amorphous In2O3, In atom (bonded to 6 O; 2.67 Å from the defect) at interstitial H (charge -1; as a hydroxyl; nearest metals In at 2.6 Å, In at 2.7 Å, In at 3.0 Å, In at 3.1 Å and In at 3.2 Å); LAK on r2SCAN geometries (remark: such values missed their lab check, which had only other elements; a learned potential made the glass; it may ionize in a larger cell; metals trap two of the electrons, and in HSE06 such forms are almost never as stable as charge +1; includes a lasting rearrangement of the glass); ¹¹⁵In quadrupole coupling C_Q (eQV_zz/h) -151 MHz
gaseous ScH, name: scandium monohydride; r2SCAN-D4//ωB97X-D3(BJ) (remark: a ground state's spin is unsure); ΔE_elec(triplet − singlet) -0.02 eV
OH overlayer on Ti5Si3(0001) with both Si and Ti exposed, 1.44 nm² cell; optB88-vdW//rev-vdW-DF2 (remark: not checked against measurements; the surface itself rearranges; its magnetic state may differ from rev-vdW-DF2's; the program warned about an electronic state); adlayer formation energy per adsorbate at 10.4/nm², with gaseous H2O and H2 as reference states -1.29 eV; adlayer formation energy per adsorbate at 14.6/nm², with gaseous H2O and H2 as reference states -1.12 eV
clean Co(0001), ordered monolayer of the sulfonic acid C12H26O3S (R-SO3H → RSO3* + ½ H2, R = dodecyl); r2SCAN+rVV10 on rev-vdW-DF2 geometries (remark: not checked against measurements; a small difference, which magnifies errors); grafting energy per additional molecule between grafting densities of 3.17 and 3.81 nm⁻² (negative = favourable) -2.9 eV; grafting energy per additional molecule between grafting densities of 3.81 and 4.76 nm⁻² (negative = favourable) -2.4 eV
gas-phase reaction ZrEt4 → ZrHEt3 + C2H4; transition-state theory on r2SCAN-D4//ωB97M-V (remark: not checked against measurements; the saddle lies below the separated products); log10 k∞ (s⁻¹) at 200 °C -0.5; log10 k∞ (s⁻¹) at 300 °C 1.5; log10 k∞ (s⁻¹) at 400 °C 3.0
amorphous InGaZnO_x (In/Ga/Zn molar ratio 5/1/3), 10 O atoms (those within 4 Å of the defect) at an O vacancy (charge 0; the missing O was bonded to 2 In and 2 Zn; nearest metals In at 1.4 Å, Zn at 1.8 Å, Zn at 2.6 Å, In at 2.6 Å and Zn at 3.1 Å); r²SCAN (remark: not checked against measurements; a learned potential made the glass); mean initial-state chemical shift in O 1s binding energy with respect to the same sites in the defect-free host 0.12 eV
gaseous MoCl5(NHMe), name: pentachloro(methylamido)molybdenum; ωB97M-V//ωB97X-D3(BJ); change in anion energy upon geometry optimization from the neutral structure -0.29 eV
reaction Mo((CH3)3CN)2(N(CH3)2)2* → Mo((CH3)3CN)2(CH3NCH2)(N(CH3)2)* + H* on Mo(110); harmonic transition-state theory on RPBE//rev-vdW-DF2; log10 k_fwd (s⁻¹) at 200 °C 9.3; log10 k_fwd (s⁻¹) at 300 °C 9.9; log10 k_fwd (s⁻¹) at 400 °C 10.4; base-10 logarithm of the per-site reverse rate constant in s⁻¹ at 300 °C and unit coverages -1.8; base-10 logarithm of the reactive sticking coefficient at 300 °C -9.7